Simulation summary

When tetragonal PtAu₂CrO₆ in P4₁ is calculated with r²SCAN+U, the calculated E_gap is 0.00 eV.
When cubic AgGa in Pm3̄m (spin polarisation off) is calculated with r²SCAN+rVV10, the calculated E_gap is 0.00 eV.